First-principles data

PBEsol run on tetragonal BeAl2Se4 in I-4, No. 82 finished: mean electronic dielectric constant ε_∞ = 6.413, zero-frequency electronic refractive index (directional average) = 2.532, birefringence (n_e − n_o) = 0.003